Simulation summary

tetragonal CuCdGaS3 (space group I-42d) by DFT (r2SCAN) => D_calc 4.58 g/cm3, energy relative to competing phases 24 meV/atom, cohesive energy (E_coh) 3.50 eV/atom